Computed values

* La2Ni3Si2 (space group #12), (110) facet, 10.4 Å film: SCAN+rVV10 N(E) within ~0.2 eV of EF 0.677 states/eV per atom
* Rb4Hg2O (space group #12), (110) facet, 12.3 Å film: HSE06 hybrid DFT N(E) within ~0.2 eV of EF 0.377 states/eV per atom
* PdAg2 (space group I4/mmm), (001) surface, 11.8 Å film: PBEsol+SOC N(E) within ~0.2 eV of EF 0.385 states/eV per atom
* Ta5Mo (space group #12), (100) facet, 14.7 Å film: MVS N(E) within ~0.2 eV of EF 0.721 states/eV per atom
* RhMnSe4 (space group P2/m): r²SCAN+rVV10 N(E) within ~0.2 eV of EF 0.444 states/eV per atom, degree of spin polarisation around EF 5.51 %, maximum local spin moment 3.344 μ_B
* CuPSe (space group #62), (001) facet, 10.7 Å film: HSE06 hybrid DFT N(E) within ~0.2 eV of EF 0.359 states/eV per atom
* fluorite-type AuIn2, (311) facet, 9.9 Å film: HSE06 hybrid DFT N(E) within ~0.2 eV of EF 0.383 states/eV per atom
* ordered Ba2As0.5P0.5 (space group #123), (101) facet, 17.6 Å film: WC N(E) within ~0.2 eV of EF 0.696 states/eV per atom
* RuPtNi3Al5 (space group #99), (110) facet, 8.4 Å film: HSE12 N(E) within ~0.2 eV of EF 0.355 states/eV per atom
* Ag2Te2S (space group #12): r2SCAN meta-GGA N(E) within ~0.2 eV of EF 0.431 states/eV per atom, Hill-averaged shear modulus GH 8.37 GPa, VRH Young's modulus 23.70 GPa, ν_VRH 0.416, longitudinal sound speed in the polycrystalline material 3.092 km s⁻¹, transverse acoustic velocity vT in polycrystalline form 1.171 km s⁻¹
* mu-Ta6Ni7, (10-11) facet, 8.2 Å film: r²SCAN+rVV10 N(E) within ~0.2 eV of EF 0.995 states/eV per atom
* SrZnSn2 (space group #11): DFT (PBEsol) N(E) within ~0.2 eV of EF 0.245 states/eV per atom, Hill-averaged shear modulus GH 24.21 GPa, VRH Young's modulus 61.91 GPa, ν_VRH 0.279, longitudinal sound speed in the polycrystalline material 3.587 km s⁻¹, transverse acoustic velocity vT in polycrystalline form 1.987 km s⁻¹